crystal; symmetry; system; method; remark; result
antifluorite Li2Se; -; substitutional arsenic on the selenium site, site fraction 1/16; revPBE; -; "total spin moment per cell 1.001 μ_B; highest spin magnetic moment among all atomic sites 0.220 μ_B"
monoclinic NaOH; P21/m; Sr substituting for Na, 1 in 16; DFT (PBE); doubtful; "total spin moment per cell 0.092 μ_B; highest spin magnetic moment among all atomic sites 0.002 μ_B"
CdSiMoO6; P312; neutral Si interstitial, 27-atom cell; DFT (PBEsol); doubtful; "total spin moment per cell 4 μ_B; highest spin magnetic moment among all atomic sites 1.057 μ_B"
Na3VO4; I-42m; substitutional tin on the vanadium site, site fraction 1/4; DFT (PBE); -; "total spin moment per cell 1 μ_B; highest spin magnetic moment among all atomic sites 0.164 μ_B"
Pb2ZrTiO6; P4mm; neutral O vacancy (next to 1 Ti), 30-atom cell; DFT-LDA; -; "total spin moment per cell 0.092 μ_B; highest spin magnetic moment among all atomic sites 0.028 μ_B"
Al2O3; R-3; substitutional germanium on the aluminum site (site 2 of 3), 6.25% Ge doping; TPSS; -; "total spin moment per cell 1 μ_B; highest spin magnetic moment among all atomic sites 0.370 μ_B"
Ge3Si3N8; P-6; substitutional aluminum on the germanium site, site fraction 1/6; r2SCAN+D3(BJ); doubtful: the moment doesn't fit the electron count, so bands are partly filled on this k-mesh; "total spin moment per cell 0.852 μ_B; highest spin magnetic moment among all atomic sites 0.222 μ_B"
2H-CuInO2; P63/mmc; neutral In vacancy, 32-atom cell; DFT (PBEsol); -; "total spin moment per cell 2.999 μ_B; highest spin magnetic moment among all atomic sites 0.225 μ_B"
SiO2; P1; N substituting for O (site 3 of 8), 1 in 16; DFT (PBEsol); -; "total spin moment per cell 1 μ_B; highest spin magnetic moment among all atomic sites 0.290 μ_B"
beta-Si3N4; P63/m; B substituting for Si, 1 in 12; DFT (PBEsol); doubtful: the moment doesn't fit the electron count, so bands are partly filled on this k-mesh; "total spin moment per cell 0.778 μ_B; highest spin magnetic moment among all atomic sites 0.083 μ_B"
SiS2; -; Ga substituting for Si in a sheet, 1 in 8; PBE+D3; -; "total spin moment per cell 0.999 μ_B; highest spin magnetic moment among all atomic sites 0.129 μ_B"
SbFeO3; R3c; substitutional tin on the antimony site, site fraction 1/6; DFT (PBEsol); doubtful; "total spin moment per cell 0.118 μ_B; highest spin magnetic moment among all atomic sites 3.596 μ_B"
ScCl3; R-3; substitutional sulfur on the chlorine site, doped at 1 in 24, biaxially strained by +1.5% in the (0001) plane; DFT (PBEsol); -; "total spin moment per cell 1 μ_B; highest spin magnetic moment among all atomic sites 0.799 μ_B"
HfTiCl8; P2; substitutional sulfur on the chlorine site (site 4 of 4), site fraction 1/24; PBE+D3(BJ); -; "total spin moment per cell 1 μ_B; highest spin magnetic moment among all atomic sites 0.499 μ_B"
ZnAl2O4; I41/amd; substitutional lead on the aluminum site, site fraction 1/8; hybrid DFT (HSE06); doubtful; "total spin moment per cell 0.000 μ_B; highest spin magnetic moment among all atomic sites 0.000 μ_B"
PNbS4; I-4; Mo substituting for Nb, 1 in 8; hybrid DFT (HSE06); doubtful; total spin moment per cell 1 μ_B
tetragonal GeO2; -; substitutional phosphorus on the oxygen site, 6.25% P doping; mBJ; -; "total spin moment per cell 1 μ_B; highest spin magnetic moment among all atomic sites 0.530 μ_B"
cubic perovskite BaSnO3; -; substitutional potassium on the barium site, 25% K doping; DFT (PBE); doubtful; "total spin moment per cell 0.253 μ_B; highest spin magnetic moment among all atomic sites 0.013 μ_B"
InGa3AlAs5; Cm; neutral vacant gallium site (site 3 of 3), supercell of 30 atoms; DFT (PBE); doubtful; total spin moment per cell 0.996 μ_B
LiTaO3; Cmcm; neutral Ta-on-Li antisite, 30-atom cell; DFT (PBE); doubtful; "total spin moment per cell 1.998 μ_B; highest spin magnetic moment among all atomic sites 0.536 μ_B"
Mo4STe7; P3m1; neutral copper interstitial, supercell of 36 atoms; rev-vdW-DF2; doubtful; "total spin moment per cell 0.321 μ_B; highest spin magnetic moment among all atomic sites 0.137 μ_B"
Cu2AlGaS4; I-4; neutral Cu vacancy (site 2 of 2), 32-atom cell; r2SCAN+rVV10; doubtful: the moment doesn't fit the electron count, so bands are partly filled on this k-mesh; "total spin moment per cell 0.800 μ_B; highest spin magnetic moment among all atomic sites 0.086 μ_B"
Bi2Se3; -; Sb substituting for Se (3-fold site) in a sheet, 4.76% Sb; PBE+D4; doubtful; "total spin moment per cell 0.000 μ_B; highest spin magnetic moment among all atomic sites 0.000 μ_B"
cristobalite-like BPO4; -; substitutional zinc on the boron site, 20% Zn doping; DFT (r2SCAN); -; "total spin moment per cell 1 μ_B; highest spin magnetic moment among all atomic sites 0.125 μ_B"
zircon-type LuPO4; -; neutral vacant lutetium site, supercell of 36 atoms; TPSS; -; "total spin moment per cell 3 μ_B; highest spin magnetic moment among all atomic sites 0.332 μ_B"
2H-SiC; P63mc; neutral vacant silicon site, supercell of 48 atoms; DFT-LDA; -; "total spin moment per cell 2 μ_B; highest spin magnetic moment among all atomic sites 0.145 μ_B"
W3MoS8; Pmm2; Fe substituting for W (site 2 of 3), 1 in 6; DFT (PBEsol); -; "total spin moment per cell 2 μ_B; highest spin magnetic moment among all atomic sites 1.954 μ_B"
GaAlP2; P-4m2; neutral Ga vacancy, 32-atom cell; MS2; -; "total spin moment per cell 3 μ_B; highest spin magnetic moment among all atomic sites 0.227 μ_B"
GaAl3O6; R3; neutral vacant gallium site, supercell of 40 atoms; DFT (PBE); -; "total spin moment per cell 3 μ_B; highest spin magnetic moment among all atomic sites 0.411 μ_B"
Cs6Cl5Br; Cmmm; neutral vacant chlorine site (site 2 of 3), supercell of 24 atoms; MS2; -; "total spin moment per cell 1 μ_B; highest spin magnetic moment among all atomic sites 0.013 μ_B"
IrCoCuAl3; P4mm; neutral Co-on-Al antisite (next to 6 Al, 4 Co and 4 Ir), 24-atom cell; DFT (r2SCAN); doubtful; total spin moment per cell 5.461 μ_B
wurtzite AlN; P63mc; neutral vacant aluminum site, supercell of 36 atoms; SCAN; -; "total spin moment per cell 3 μ_B; highest spin magnetic moment among all atomic sites 0.467 μ_B"